triclinic MoNaO6Si2 (space group P-1); r²SCAN; magnetization M 0.00 μB per atom
monoclinic B3Fe10 (space group C2/c); r²SCAN; volume 10.2 Å³/atom
tetragonal CaLaNiO4 (space group I4mm); r2SCAN+rVV10; E_f -2.73 eV per atom
hexagonal AsSb3Zr5 (space group P63/mcm); r²SCAN; magnetization M 0.00 μB per atom